1. monoclinic ZrO2 [P21/c], Al on Zr's site next to Cl on O's site, charge -1, spin 1/2, on the O site with 3 Zr at a mean 2.09 Å, about C1 symmetry, nucleus: Zr with 7 O at 2.05 to 2.31 Å, 5.65 Å from the atom with the most spin: DD-PBE0 on HSE06 geometries (remark: hardly checked against measurements for such a metal; the orbital term is left out, and may be large; the isotropic part lacks core polarization) anisotropic component (A∥ − A_iso)/2 of the ⁹¹Zr hyperfine tensor 0.43 MHz
2. HfZrO4 [Pc], Al on Hf's site next to N on O's site, polar orthorhombic phase, Hf and Zr in alternate (001) planes, charge +3, spin 1/2, on the O site with 2 Hf and 1 Zr at a mean 2.11 Å, about C1 symmetry, nucleus: Zr with 7 O at 2.09 to 2.28 Å, 3.19 Å from the atom with the most spin: PBEsol on HSE06 geometries (remark: the isotropic part lacks core polarization) anisotropic component (A∥ − A_iso)/2 of the ⁹¹Zr hyperfine tensor -1.88 MHz